First-principles data

Task: estimate the r2SCAN result for tetragonal Cr8Fe (space group I4/mmm).
Answer: ΔH_f 0.10 eV/atom

Task: estimate the r2SCAN+U result for monoclinic CeCl6CsPd (space group C2).
Answer: ΔH_f -1.90 eV/atom